Calculations on brownmillerite Sr₂In₂O₅ (Ima2, #46) (+1.6% uniaxial strain along [100]) with r2SCAN yield an energy relative to the unstrained cell of 1.158 meV/atom and a uniaxial stress, positive in tension of 1.668 GPa.

Calculations on Ta₃NbO₁₀ (Amm2, #38) (+1.5% uniaxial strain along [100], other dimensions held) with CHGNet 0.3.0 (machine-learned potential) yield an energy relative to the unstrained cell of 2.166 meV/atom and a uniaxial stress, positive in tension of 2.800 GPa.